ordered PbS0.5Se0.5 (R-3m) (under biaxial strain of +2.4% in the (10-10) plane, other dimensions fixed) was studied in PET-OMAD-S (machine-learned potential), where its energy relative to the unstrained cell equals 10.60 meV/atom and its mean in-plane stress, positive in tension equals 2.479 GPa.
Within rVV10, PdPtSe4O10 (P-1) (+2.4% strain along [001], no Poisson relaxation) is found to have an energy relative to the unstrained cell of 1.110 meV/atom and a uniaxial stress, positive in tension of 0.966 GPa.
10H-ZnS (P6_3mc) (under biaxial strain of +1.6% in the (10-10) plane, other dimensions fixed) was studied in PET-MAD-S 1.6 (machine-learned potential), where its energy relative to the unstrained cell equals 5.356 meV/atom and its mean in-plane stress, positive in tension equals 2.637 GPa.
Within PET-OMat-S (machine-learned potential), ordered GaP0.6As0.4 (R3m) ([1-100] axis strained uniaxially by -3%) is found to have an energy relative to the unstrained cell of 7.057 meV/atom and a uniaxial stress, positive in tension of -3.439 GPa.
Within AM05, Al2NP (P3m1) (biaxial ε∥ = +1%, (0001) plane) is found to have an energy relative to the unstrained cell of 2.074 meV/atom and a mean in-plane stress, positive in tension of 2.243 GPa.
CuBiSCl2 (Cmcm) ([010] axis strained uniaxially by -1%) was studied in GGA-PBE, where its energy relative to the unstrained cell equals 0.250 meV/atom and its uniaxial stress, positive in tension equals -0.256 GPa.
A sheet of InSbTe3 (-3% biaxial strain in its plane) was studied in GGA-PBE, where its energy relative to the unstrained cell equals 14.81 meV/atom and its mean in-plane stress, positive in tension equals -2.480 N/m.
W2Si3C5 (I-4m2) (biaxial ε∥ = -2%, (001) plane) was studied in GGA-PBEsol (remark: doubtful), where its energy relative to the unstrained cell equals 11.00 meV/atom.
Al3As2Sb (P3m1) (biaxial ε∥ = -3%, (11-20) plane) was studied in GGA-PBE, where its energy relative to the unstrained cell equals 18.78 meV/atom and its mean in-plane stress, positive in tension equals -3.953 GPa.
Be2YN2Cl (P-6m2) (-1.6% biaxial strain in the (0001) plane) was studied in GGA-PBE, where its energy relative to the unstrained cell equals 7.035 meV/atom and its mean in-plane stress, positive in tension equals -5.721 GPa.
Within PET-OMAD-S (machine-learned potential), δ-MoN (P6_3mc) (biaxial ε∥ = -1%, (0001) plane) is found to have an energy relative to the unstrained cell of 3.320 meV/atom and a mean in-plane stress, positive in tension of -5.533 GPa.
Within GGA-PBE, ordered Mg0.25Zn0.75S (P-43m) (under biaxial strain of -1.5% in the (111) plane, other dimensions fixed) is found to have an energy relative to the unstrained cell of 5.382 meV/atom and a mean in-plane stress, positive in tension of -2.507 GPa.